Calculated properties

trigonal TiMo<sub>3</sub>S<sub>4</sub>Se<sub>4</sub> (No. 156), Cl<sub>S</sub> defect (site 1 of 4), 1 in 16 by DFT-LDA => density of electronic states g(E) within roughly 0.4 eV on either side of the Fermi level 0.287 states/eV per atom
4H hexagonal Ag, W<sub>Ag</sub> defect (site 1 of 2), 1 in 36 by r2SCAN+rVV10+SOC (remark: doubtful) => density of electronic states g(E) within roughly 0.4 eV on either side of the Fermi level 0.329 states/eV per atom
hexagonal Ti<sub>4</sub>SbN<sub>2</sub>S (No. 187) by HSE06 hybrid DFT => density of electronic states g(E) within roughly 0.4 eV on either side of the Fermi level 0.344 states/eV per atom
hexagonal IrGa<sub>2</sub> (No. 189), In<sub>Ga</sub> defect (12-fold site), 1 in 18 by DFT (PBEsol) => density of electronic states g(E) within roughly 0.4 eV on either side of the Fermi level 0.316 states/eV per atom
Pt2CuAl (I4/mmm), neutral Cu vacancy, 32-atom cell by DFT (PBEsol) => density of electronic states g(E) within roughly 0.4 eV on either side of the Fermi level 0.279 states/eV per atom
monoclinic Ca<sub>3</sub>Pt<sub>2</sub>Rh<sub>2</sub>Ge<sub>4</sub> (No. 12), Sn<sub>Ge</sub> defect (3-fold site), 1 in 12 by DFT (PBEsol) => density of electronic states g(E) within roughly 0.4 eV on either side of the Fermi level 0.416 states/eV per atom
monoclinic PtPd<sub>2</sub>Ag<sub>6</sub> (No. 12), Au<sub>Ag</sub> defect (next to 8 Ag, 1 Pd and 3 Pt), 16.7% Au by WC => density of electronic states g(E) within roughly 0.4 eV on either side of the Fermi level 0.360 states/eV per atom
rock-salt HfC (Fm-3m) by optPBE-vdW => density of electronic states g(E) within roughly 0.4 eV on either side of the Fermi level 0.139 states/eV per atom
Zr2Al3 (Fdd2), W substituting for Zr, 1 in 12 by DFT (PBEsol) => density of electronic states g(E) within roughly 0.4 eV on either side of the Fermi level 0.473 states/eV per atom
tetragonal Ba<sub>2</sub>Mg<sub>4</sub>Sn<sub>3</sub>Sb (No. 115), Sn<sub>i</sub><sup>0</sup> defect, 40-atom cell by vdW-DF3-opt1 (remark: doubtful) => density of electronic states g(E) within roughly 0.4 eV on either side of the Fermi level 0.238 states/eV per atom
tetragonal HfTi<sub>2</sub>NbN<sub>4</sub> (No. 99), Cr<sub>Ti</sub> defect (site 1 of 2), 1 in 8 by DFT (PBEsol) => density of electronic states g(E) within roughly 0.4 eV on either side of the Fermi level 0.442 states/eV per atom, degree of spin polarisation around E<sub>F</sub> 3.94 %, maximum local spin moment 1.712 μ_B
tetragonal ScHfZr<sub>2</sub> (No. 123), Zr<sub>Hf</sub><sup>0</sup> defect, 32-atom cell by HSE06 hybrid DFT => density of electronic states g(E) within roughly 0.4 eV on either side of the Fermi level 1.074 states/eV per atom